Ir(111) with a quarter monolayer of O adsorbed at fcc hollows in a (2×2) pattern, surface Ir atom (bonded to O and 9 Ir, and to Co of the adsorbate; 1.1 Å below the adsorbate-free surface's top heavy atom) beside intact adsorbed Co(CO)3(NO), coverage 0.98 per nm²
functional: r2SCAN+rVV10
remark: partly dissociated, with a bond stretched by over 18%; at best metastable, as a reacted form is lower
bond length Ir-O: 2.05 Å
shortest bond length Ir-Ir: 2.61 Å
longest bond length Ir-Ir: 2.84 Å
bond length Ir-Co (to the adsorbate): 2.59 Å